Calculations on the reaction [I]* + HfCp(NMe2)3 → NMe2* + [I]Hf(C5H5)(NMe2)2 (HfCp(NMe2)3 = (cyclopentadienyl)tris(dimethylamido)hafnium) at a full inhibitor layer of iodoethane (bound by EtI → C2H4* + I* + ½ H2; 2.5 per nm²) on bare Ru(0001) (1.57 nm² cell, gas at 10 Pa) with transition-state theory on r²SCAN+rVV10 (remark: not checked against measurements; from a constrained structure, not a true saddle; with estimated vibrations) yield a log10 of the forward prefactor in s⁻¹ at 250 °C, with the adsorbed state as the initial state of 8.4 and a log10 of the first-order rate constant for reaction of the adsorbed species, in s⁻¹, at 250 °C of -13.4.
With transition-state theory on r²SCAN+rVV10, we obtain for the reaction HfCp(OMe)3 → Hf(OMe)3* + C5H5* (HfCp(OMe)3 = (cyclopentadienyl)trimethoxohafnium) on clean W(110) (1.13 nm² surface unit cell, gas-phase pressure of 10 Pa) (remark: this method missed its lab check on sticking probabilities; with estimated vibrations) a log10 of the forward prefactor in s⁻¹ at 250 °C, with the adsorbed state as the initial state of 13.1 and a log10 of the first-order rate constant for reaction of the adsorbed species, in s⁻¹, at 250 °C of -0.1.